Formula, Case, Method, Remark, "Number of contacts from film N to electrode Cr, normalized by interface area [per nm²]", Shortest contact distance between film N and electrode Cr atoms [angstrom], ⟨d⟩ of N(film)–Cr(electrode) contacts [angstrom], "Number of contacts from film Al to electrode Cr, normalized by interface area [per nm²]", Shortest contact distance between film Al and electrode Cr atoms [angstrom], ⟨d⟩ of Al(film)–Cr(electrode) contacts [angstrom]
a shorted capacitor of wurtzite AlN (0001) between Cr(111) electrodes, "8 cation planes thick, bcc Cr strained to fit the film, abrupt single-domain model, at the interface that the polarization points away from", r2SCAN+rVV10, not checked against measurements; an electrode reconstructed, 17.2, 1.81, 2.13, 25.7, 2.56, 2.90